{"compound": "Ir2Zr", "space_group": "Fd-3m", "method": "r²SCAN+rVV10", "computed bandgap energy [eV]": 0.0, "measured": "band gap = 0 eV (Laves, a metal, no gap)"}